Computed values

r2SCAN+rVV10//rev-vdW-DF2 predicts that dissociation of one CH₃CH(CH₂)CH₃ ligand from adsorbed Al(CH₃CH(CH₂)CH₃)3, giving Al(CH₃CH(CH₂)CH₃)2* and CH₃CH(CH₂)CH₃*, on Al/Sc-terminated Al₃Sc(111) at a Br precoverage of 6.9 nm⁻² (in-plane cell area 2.03 nm²) (remark: the same calculation in rev-vdW-DF2 missed its lab check on clean surfaces' barriers; it binds differently on the clean surface) has a ΔEa,app (covered − clean), with gas-phase reference states of 1.81 eV. HSE06 on r2SCAN geometries predicts that an O atom (bonded to 3 In and 1 Zn; 2.74 Å from the defect) at an O vacancy (charge +2; the missing O was bonded to 3 In and 1 Ga; nearest metals In at 2.4 Å, In at 2.4 Å, In at 2.5 Å, Ga at 2.6 Å and Ga at 2.6 Å) in amorphous multicomponent oxide with In, Ga and Zn cations in a mole ratio of 2:3:1 (remark: such values missed their lab check; a learned potential made the glass; includes a lasting rearrangement of the glass; the sign means little, as η is near 1) has a C_Q(¹⁷O) of -2.73 MHz. HSE gives Os on Si's site in 4H-SiC (P63mc) (4H polytype, charge +2, spin 1, on the quasi-cubic site of Si, about C3v symmetry, nucleus: C with 4 Si at 1.88 to 1.92 Å, 3.1 Å from the atom with the most spin) an isotropic ¹³C hyperfine coupling constant of -1.76 MHz, a ¹³C anisotropic hyperfine parameter b (A∥ = a + 2b) of 0.44 MHz, an integrated spin magnetization in the atom's Voronoi volume of -0.004 electrons, an atomic s spin population ρs (PAW sphere) of -0.001 electrons and an atomic p spin population ρp (PAW sphere) of -0.003 electrons. RPBE on rescaled rev-vdW-DF2 geometries gives atomic C on the Al-terminated NiAl(100) surface (1.5 C atoms/nm², most stable site) (remark: the same calculation in rev-vdW-DF2 missed its lab check on pure metals; the clean slab may be magnetic) a formation energy of adsorbed carbon from CH₄(g) with 2 H₂(g) as byproduct (negative means exothermic) of 1.45 eV. rev-vdW-DF2 predicts that substitutional Si on the Se site in a freestanding pentagonal PdSe₂ monolayer has a stable charge state at midgap Fermi level of 0.00 e. HSE gives the H–Ca complex (Hᵢ–Ca_Ga) in wurtzite GaN (charge +1, spin 1/2, about C1 symmetry, nucleus: Ga with 4 N at 1.93 to 1.96 Å, 1.96 Å from the atom with the most spin) a CQ(⁶⁹Ga) of 21.9 MHz, an EFG asymmetry parameter η of 0.13, an integrated spin magnetization in the atom's Voronoi volume of -0.008 electrons, an atomic s spin population ρs (PAW sphere) of -0.006 electrons, an atomic p spin population ρp (PAW sphere) of -0.012 electrons and a Nd↑ − Nd↓ in the atom's PAW sphere of 0.009 electrons. DFT-LDA gives TiO₂ in the rutile structure with Bi on 1 of the Ti sites and F on 1 of the O sites in 16 formula units (putative ground state (lowest found), stress-free, Fmm2, ideal rutile cell axes a ≤ b, single domain at 0 K, constant-strain (clamped) response) (remark: the same calculation in r2SCAN+rVV10 missed its lab check; the rutile cell can't hold a distortion that may lower it; a very soft mode makes the permittivity uncertain along one axis; functionals disagree on whether it's polar; the cell is polar, so this may be a frozen ferroelectric's response; undoped rutile TiO2 comes out much too soft) a mean static dielectric constant ε0 of 324, a static εr (E ∥ a) of 151, a static dielectric tensor component εbb of 151 and a zero-frequency relative permittivity for E ∥ c of 670. r2SCAN ΔSCF on HSE06 geometries predicts that a Si atom (bonded to 4 Si at 2.34 to 2.37 Å; 4.4 Å from the defect's centre; 2.4 Å into the Si from the interface) at P on Si's site with added H (charge 0; 3.2 Å into the Si from the interface) in a stack of SiO₂/Si(001) (remark: atoms' shifts narrowly missed their lab check; one small model of the interface; the frozen core made Si's shifts 12% too large in test molecules) has a Si 2p binding energy shift with respect to the average in the interior of defect-free silicon of -0.21 eV. r2SCAN molecular dynamics gives a lattice Ga atom given an initial recoil energy in GaSb (F4̄3m) (E_PKA = 14.3 eV, single run, coordination 4 Sb, 144-atom box, 0 K, recoil angle ≈3° to [111] and 3° to a PKA-to-neighbor bond vector, impact parameter b = 0.1 Å for Sb 2.6 Å ahead) (remark: the pseudopotentials are a few % off in the closest collision) an E_kin of the PKA at 655.37 fs of 0.20 eV and an E_kin of the PKA at 977.87 fs of 0.00 eV. HSE06 ΔSCF on r2SCAN geometries gives Al on La's site next to Ge on La's site in hexagonal La2O3 (P-3m1) (charge -3, atom: Ge with 2 O at 1.96 to 2.09 Å and 1 La at 3.24 Å, part of the defect) (remark: such values missed their lab check) a Ge 2p BE shift referenced to the germanium-on-lanthanum defect with charge +1 of -2.83 eV. ωB97M-V//ωB97X-D3(BJ) predicts that the gas-phase dissociation V(O)Et3⁺ (rearranged) → VEt3 + O⁺ (remark: not checked against measurements) has a 0 K dissociation energy of 13.78 eV. HSE gives the Sc–Ga complex (Sc_Zr–Ga_Zr) in m-ZrO₂ (charge -1, spin 1/2, about C1 symmetry, nucleus: O with 1 Ga at 2.11 Å, 1 Zr at 2.28 Å and 1 Sc at 2.29 Å, with the most spin) (remark: this charge is never the stable one) a ¹⁷O HFC principal value Aii (lowest in magnitude) of 81.8 MHz, a ¹⁷O HFC principal value Aii (second largest in magnitude) of 84.4 MHz, a ¹⁷O A-tensor eigenvalue of largest magnitude of -310 MHz and a core-polarization contribution to the ¹⁷O isotropic hyperfine coupling constant of 112 MHz.